Computed values

We ran SCAN on Y4AuZn (P4/mmm) and found that its atomic volume is 26.6 Å³ per atom. When BaAu3Ga (I4mm) is calculated with PBEsol, the atomic volume is 22.7 Å³ per atom. We ran vdW-DF2 on ordered MgSn0.5Si0.5N2 (I-4) (-4.5% isotropic strain within the (001) plane) and found that its atomic volume is 12.3 Å³ per atom. When Zr3Ga3Al2 (Pmmm) is calculated with PBEsol, the atomic volume is 17.7 Å³ per atom.